## AuAgBr4 in C2/m
rev-vdW-DF2 results
lowest optical phonon at the zone centre (negative if imaginary): 15.82 cm⁻¹
onset of strong absorption (10 per μm): 0.622 eV
reflectance at 589 nm: 22.02 %
refractive index at 589 nm: 1.737
extinction coefficient at 589 nm: 1.191
refractive index at 193 nm: 1.775

## In3AgAs2S2 in P-4m2
DFT-LDA results
lowest optical phonon at the zone centre (negative if imaginary): 36.21 cm⁻¹